First-principles data

Ag at the Σ13 symmetric tilt grain boundary of fcc Cu with boundary plane (320) and tilt axis [001], substituting on the most open Cu site, one solute atom per 0.69 nm²
functional: r²SCAN
remark: this method missed its lab check
dopant or impurity segregation energy, bulk Cu substitutional site as zero (negative if trapped): -0.68 eV